Calculated properties

tetragonal ordered Mg0.5Cd0.5IrRhAl (space group No. 115) by DFT-PBEsol (remark: doubtful) => DOS near E_F (about ±0.4 eV) 0.367 states/eV per atom
orthorhombic GaZnBa (space group No. 62), neutral gallium monovacancy (V_Ga), periodic cell with 24 atoms by DFT-PBEsol => DOS near E_F (about ±0.4 eV) 0.589 states/eV per atom
TiF3 (space group Pm-3m), O substituting for F, 1 in 24 by DFT-PBEsol => DOS near E_F (about ±0.4 eV) 0.522 states/eV per atom, spin polarization near E_F 81.27 %, total spin moment m_s of the cell 7 μ_B, maximum atom-resolved spin moment 0.754 μ_B
tetragonal AuPtBaAsSb (space group No. 129) by rSCAN => DOS near E_F (about ±0.4 eV) 0.323 states/eV per atom
Hf5S3Se5Te2 (space group P3m1) by rev-vdW-DF2 => DOS near E_F (about ±0.4 eV) 0.229 states/eV per atom
CaCu4In (space group F-43m), neutral In-on-Cu antisite, 24-atom cell by HSE12s => DOS near E_F (about ±0.4 eV) 0.262 states/eV per atom
orthorhombic ordered Sn0.5Ge0.25Si0.25 (space group No. 40), neutral germanium monovacancy (V_Ge), periodic cell with 32 atoms by DFT-HSE06 => DOS near E_F (about ±0.4 eV) 0.132 states/eV per atom
monoclinic GaMg2Ca3 (space group No. 12), substitutional lithium on the gallium site (Li_Ga), 1 in every 6 substituted by DFT-HSE06 => DOS near E_F (about ±0.4 eV) 0.587 states/eV per atom
rhombohedral Hf6NO (space group No. 148), neutral nitrogen monovacancy (V_N), periodic cell with 32 atoms by DFT-HSE06 => DOS near E_F (about ±0.4 eV) 0.320 states/eV per atom
cubic CuNi4Ti (space group No. 216) by optB86b-vdW => DOS near E_F (about ±0.4 eV) 0.742 states/eV per atom
orthorhombic PtCaSi (space group No. 62) by DFT-HSE06 => DOS near E_F (about ±0.4 eV) 0.346 states/eV per atom
tetragonal Pt2Si (space group No. 139), substitutional zirconium on the platinum site (Zr_Pt), 1 in every 16 substituted by DFT-r2SCAN => DOS near E_F (about ±0.4 eV) 0.405 states/eV per atom
trigonal PdTe2 (space group No. 164), substitutional gallium on the palladium site (Ga_Pd), 1 in every 9 substituted by DFT-HSE06 => DOS near E_F (about ±0.4 eV) 0.362 states/eV per atom
PtTa2S4Se2, Br substituting for Se in a sheet, 1 in 10 by DFT (LDA) => DOS near E_F (about ±0.4 eV) 0.151 states/eV per atom
HfMoGa6 (space group P4/mmm), Ti substituting for Hf, 1 in 4 by DFT-r2SCAN => DOS near E_F (about ±0.4 eV) 0.370 states/eV per atom
tetragonal AuNiSr2N (space group No. 123) by OFR2 => DOS near E_F (about ±0.4 eV) 0.499 states/eV per atom